Computed values

With PET-MAD-S 1.6+D3(BJ) (machine-learned potential), we obtain for Li$_{2}$SSeSiTe$_{2}$Zn in P1 a ΔE$_{f}$ of -0.85 eV per atom.

Calculations on Cd$_{4}$MgS$_{5}$ in I$\bar{4}$ with r2SCAN meta-GGA yield a ΔE$_{f}$ of -0.97 eV per atom.